Simulation summary

| Compound | Space group | Case | Theory | Remark | Average electron effective mass [m_e] | measured |
|---|---|---|---|---|---|---|
| ordered MoSe1.5Te0.5 | P3m1 | -1.5% biaxial strain in the (0001) plane | LDA | - | 0.46 | - |
| ordered Cd0.5Zn0.5F2 | - | nanosheet, +3.6% uniaxial strain along a shortest lattice vector | PW91 | - | 0.56 | - |
| ordered AlSe0.5S0.5 | P-6m2 | - | r²SCAN+D3(BJ) | - | 0.76 | - |
| BaPbSn2O6 | P4/mmm | - | LDA | - | 0.24 | - |
| Sr2OCl2 | Cmmm | at 1.5 GPa | r²SCAN | - | 0.63 | - |
| ordered Cs0.5Na0.5F | R-3m | +0.5% biaxial strain in the (0001) plane | GGA-PBEsol | - | 0.44 | - |
| InAlO3 | R3c | - | LDA | - | 0.28 | - |
| Sc2GaAlO6 | R3 | - | GGA-PBEsol | - | 0.70 | - |
| InAuS3 | C2/c | -1.2% biaxial strain in the (100) plane | GGA-PBE | - | 0.59 | - |
| Sc2InGaSe6 | R3 | -1% biaxial strain in the (0001) plane | GGA-PBE | doubtful: the gap is so narrow that the bands may be inverted | 0.46 | - |
| Al2O3 | Pnnm | - | GGA-PBE | - | 0.45 | - |
| ZrSiC2 | P63mc | -3% biaxial strain in the (0001) plane, other dimensions held | optB88-vdW | - | 0.46 | - |
| ordered In0.75Al0.25N | Pm | -1.5% biaxial strain in the (001) plane | GGA-PBEsol | - | 0.08 | - |
| 14H-SiC | P3m1 | - | GGA-PBEsol | doubtful: the k-points may have missed a band edge, or a crossing of bands | 0.47 | SiC (α, wurtzite, P63mc): electron mass = 0.6 m_e |
| MgCdPb2O4 | I4mm | +1.6% biaxial strain in the (001) plane | r²SCAN+rVV10 | - | 0.37 | - |
| ThTi2O6 | C2/c | +1% uniaxial strain along [010], other dimensions held | r²SCAN | - | 3.20 | - |
| ZnSe | P63mc | - | GGA-PBE | - | 0.09 | ZnSe (phase not stated): electron mass = 0.16 m_e (4.2 K, photoluminescence) |
| Ag2TaNbO6 | R3 | +3.6% biaxial strain in the (0001) plane | GGA-PBEsol | - | 0.82 | - |
| Pb2ZrHfO6 | P4mm | - | LDA | - | 0.32 | - |
| HSnPO3 | - | sheet, +2.25% uniaxial strain in its plane, at right angles to a shortest lattice vector | GGA-PBEsol | doubtful | 2.34 | - |
| ordered Sc0.5In0.5N | Pm | - | GGA-PBEsol | - | 0.38 | - |
| CsBiF4 | R-3m | - | r²SCAN | doubtful | 1.26 | - |
| BaSrZr2O6 | Pmm2 | +3% uniaxial strain along [001], other dimensions held | LDA | - | 0.58 | - |
| Ga4PAs3 | Pc | +1% biaxial strain in the (010) plane | r²SCAN | - | 0.07 | GaP0.25As0.75 (alloy, F-43m): electron mass = 0.15 m_e (5.7e+18 carriers per cm³, 300 K, n-type, reflectivity and Faraday rotation) |